* Fe2Co3Pt3 (P-4m2), +2.4% uniaxial strain along [001]: DFT (PBE) unit cell dimension a 3.711 Å, lattice constant c 7.667 Å, crystallographic density D_x 13.74 g/cm^3, average nearest-neighbor distance 2.616 Å, minimum first-shell coordination distance d_min of Co 2.611 Å, largest Co–ligand distance in the first coordination shell 2.720 Å